Simulation summary

In6AsSb5 in P3m1, V_{In} (q = 0) center (site 1 of 6), supercell of 36 atoms; r2SCAN meta-GGA (remark: doubtful: the moment doesn't fit the electron count, so bands are partly filled on this k-mesh); net spin moment of the cell: 1.222 μB; largest spin moment on one atom: 0.120 μB
MnGa4 in Im-3m, C_{i} (q = 0) center, Ga-rich limit, 30-atom supercell; r2SCAN meta-GGA (remark: doubtful: it includes the strain energy of another functional's geometry); formation energy: 3.04 eV